DFT results

indium gallium oxide (amorphous, 2 In per 1 Ga), O atom (bonded to 2 In and 1 Ga; 2.02 Å from the defect) at interstitial H (charge +1; as a hydroxyl; nearest metals Ga at 2.6 Å, In at 2.7 Å, In at 2.8 Å, In at 2.8 Å and Ga at 3.1 Å)
functional: DFT-r2SCAN
remark: such values missed their lab check; a learned potential made the glass
¹⁷O C_Q: 4.03 MHz
asymmetry parameter of the nuclear quadrupole interaction: 0.71

amorphous In-Ga oxide (In:Ga = 1:1), O atom (bonded to 2 In and 2 Ga; to 1 In and 2 Ga without the defect; 3.00 Å from the defect) at an O vacancy with one H 2.1 Å away (charge -1; as H on metal; the missing O was bonded to 2 In and 1 Ga; the metals nearest to the vacant site are Ga at 1.6 Å, In at 2.0 Å, In at 2.2 Å, In at 3.7 Å and Ga at 3.7 Å)
functional: DFT-r2SCAN
remark: such values missed their lab check; a learned potential made the glass; it may ionize in a larger cell; metals trap two of the electrons, and in HSE06 such forms are almost never as stable as charge +1
¹⁷O C_Q: 3.54 MHz
asymmetry parameter of the nuclear quadrupole interaction: 0.45

amorphous InGaZnO4, O atom (bonded to 2 Ga and 3 Zn; to 2 Ga and 2 Zn without the defect; 3.16 Å from the defect) at an O vacancy with one H 2.7 Å away (charge -1; as H on metal; the missing O was bonded to 1 In and 3 Zn; the metals nearest to the vacant site are In at 1.4 Å, Zn at 2.2 Å, Zn at 2.4 Å, Zn at 3.0 Å and In at 3.2 Å)
functional: LAK on r2SCAN geometries
remark: such values missed their lab check; a learned potential made the glass; metals trap two of the electrons, and in HSE06 such forms are almost never as stable as charge +1; includes a lasting rearrangement of the glass
¹⁷O C_Q: -1.99 MHz

gallium zinc oxide (amorphous, 1 Ga per 1 Zn), O atom (bonded to 2 Ga and 1 Zn; 3.59 Å from the defect) at an O vacancy (charge +2; the missing O was bonded to 1 Ga and 3 Zn; nearest metals Ga at 2.2 Å, Zn at 2.7 Å, Zn at 2.8 Å, Zn at 2.8 Å and Zn at 3.1 Å)
functional: LAK on r2SCAN geometries
remark: such values missed their lab check; a learned potential made the glass; includes a lasting rearrangement of the glass
¹⁷O C_Q: 4.96 MHz